DFT results

low-density amorphous structure of InGaZnO$_4$ at 5.53 grams per cubic centimetre, O atom (bonded to 1 In and 2 Ga; 3.97 Å from the defect) (the higher in coupling of 2 such) at interstitial H (charge +1; as a hydroxyl; nearest metals Zn at 2.3 Å, Zn at 2.4 Å, In at 2.5 Å, Ga at 2.7 Å and Ga at 3.4 Å) by HSE06 on r²SCAN geometries (remark: such values missed their lab check; a learned potential made the glass) -> quadrupole coupling C_Q of ¹⁷O 6.24 MHz